First-principles data

| crystal | space group | functional | result |
|---|---|---|---|
| RhFe3Nb2 | P6_3/mmc | r2SCAN | Nb 4d orbital occupancy per atom 4.3; occupied Nb 4d band centre relative to E_F -2.33 eV; Fe 3d orbital occupancy per atom 6.7; occupied Fe 3d band centre relative to E_F -2.94 eV; Rh 4d orbital occupancy per atom 8.2; occupied Rh 4d band centre relative to E_F -3.55 eV |
| Sn6Nb6Hf | P6/mmm | r2SCAN | Fermi-level density of states g(E_F) in the presence of SOC 0.38 per eV per atom |
| GaAg3Mg | P2_1/c | r2SCAN | plasma frequency 5.66 eV; rms Fermi velocity ⟨v_F²⟩^(1/2) 8.76 ×10⁵ m/s; ρλ 14.4 ×10⁻¹⁶ Ω m²; ħω_p,min 5.10 eV; highest plasma frequency ω_p in any direction 5.94 eV; ρλ along the most favorable axis 13.1 ×10⁻¹⁶ Ω m² |
| AgPt6Ta | P4/mmm | r2SCAN | bulk modulus 244 GPa |
| Sr5Ge3 | I4/mcm | r2SCAN | avg. Bader charge (Sr) 1.27 e; avg. Bader charge (Ge) -2.11 e |
| CeLiSb2 | P4/nmm | r2SCAN+rVV10 | net magnetic moment μ 0.2 μ_B/atom |
| Zn2ZrGe2 | Cmcm | r2SCAN | plasma frequency 3.67 eV; rms Fermi velocity ⟨v_F²⟩^(1/2) 5.39 ×10⁵ m/s; ρλ 21.3 ×10⁻¹⁶ Ω m²; ħω_p,min 2.78 eV; highest plasma frequency ω_p in any direction 4.07 eV; ρλ along the most favorable axis 17.9 ×10⁻¹⁶ Ω m² |
| PtY8Se4S3 | R-3m | r2SCAN | Y 4d projected DOS at the Fermi level (states/eV per Y atom) 0.55; Pt 5d projected DOS at the Fermi level (states/eV per Pt atom) 0.045; Se 4p projected DOS at the Fermi level (states/eV per Se atom) 0.067; S 3p projected DOS at the Fermi level (states/eV per S atom) 0.038 |
| HfTi2Ni2Pd2As4 | Pm | r2SCAN | average atomic basin volume of hafnium from Bader analysis 13.3 Å3; average atomic basin volume of titanium from Bader analysis 10.3 Å3; average atomic basin volume of nickel from Bader analysis 12.6 Å3; average atomic basin volume of palladium from Bader analysis 18.3 Å3; average atomic basin volume of arsenic from Bader analysis 20.2 Å3 |
| SnIn2Ag9 | P4/mmm | r2SCAN | ρλ product along the least favorable axis 12.0 ×10⁻¹⁶ Ω m² |
| TiFeBi2O6 | C2/c | r2SCAN+U | Curie–Weiss θ -9.8 K |
| AuSb2As | Pmm2 | r2SCAN | Au 5d projected DOS at the Fermi level (states/eV per Au atom) 0.11; Sb 5s projected DOS at the Fermi level (states/eV per Sb atom) 0.036; Sb 5p projected DOS at the Fermi level (states/eV per Sb atom) 0.39; As 4s projected DOS at the Fermi level (states/eV per As atom) 0.022; As 4p projected DOS at the Fermi level (states/eV per As atom) 0.14 |
| In6Pd3Ba2 | P-62m | r2SCAN | Ba 5p orbital occupancy per atom 5.9; occupied Ba 5p band centre relative to E_F -13.70 eV; Pd 4d orbital occupancy per atom 9.5; occupied Pd 4d band centre relative to E_F -2.85 eV; In 5s orbital occupancy per atom 1.3; occupied In 5s band centre relative to E_F -5.25 eV |
| NiCo3Mn4 | I4/mmm | r2SCAN | Mn 3d orbital occupancy per atom 5.7; occupied Mn 3d band centre relative to E_F -2.14 eV; Co 3d orbital occupancy per atom 7.9; occupied Co 3d band centre relative to E_F -1.77 eV; Ni 3d orbital occupancy per atom 8.7; occupied Ni 3d band centre relative to E_F -2.41 eV |
| AuSr2 | Pnnm | r2SCAN | Au 5d orbital occupancy per atom 9.9; occupied Au 5d band centre relative to E_F -4.93 eV |
| Rb6ZnS4 | P63mc | r2SCAN+rVV10 shifted to the HSE06 gap | real part of the refractive index at 589 nm with the electric field perpendicular to c 2.00; RI at 589 nm (along c) 1.99 |